First-principles data

freestanding ZrO$_2$ membrane with (010) faces and 6 cation layers, derived from the polar oIII polymorph (Pca2_1), polar axis: c, biaxial strain: +3%, adsorbates: none
functional: r2SCAN+rVV10
remark: not checked against measurements; it may have no barrier to the lower form; only metastable; the k-mesh can miss a band edge
average ionization potential of the two surfaces: 7.42 eV
EA (average of both surfaces): 3.58 eV
calculated bandgap energy (counting any surface states): 3.84 eV

a free-standing (001) film of 6 cation layers cut from polar orthorhombic (Pca21) HfO2, polar axis c, with 1 × (O replaced by N on the positive face and H⁺ added on the negative face) per 26 Å² cell
functional: HSE06 on r2SCAN+rVV10 geometries
remark: not checked against measurements; sensitive to the arrangement of H; the k-mesh can miss a band edge
ionisation energy of the positively polarised face: 7.64 eV
ionisation potential at the negatively polarised face: 7.00 eV
electron affinity χ of the positively poled surface: 2.90 eV
P− surface electron affinity: 2.26 eV
calculated bandgap energy (counting any surface states): 4.74 eV

a free-standing (111) film of 8 cation layers cut from polar orthorhombic (Pca21) Hf0.5Zr0.5O2, polar axis c, Hf and Zr in alternate planes, with 4 × (O replaced by 2 F) on each face per 45 Å² cell
functional: r2SCAN+rVV10
remark: not checked against measurements; the k-mesh can miss a band edge
ionisation energy of the positively polarised face: 7.32 eV
ionisation potential at the negatively polarised face: 10.14 eV
electron affinity χ of the positively poled surface: 4.41 eV
P− surface electron affinity: 7.23 eV
calculated bandgap energy (counting any surface states): 2.91 eV